First-principles data

Task: estimate the Stillinger-Weber (force field) result for monoclinic ordered Hg0.5Zn0.5Se (space group Cm) (pressurized to 2 GPa) (remark: without LO-TO splitting).
Answer: highest zone-center phonon frequency 328 cm⁻¹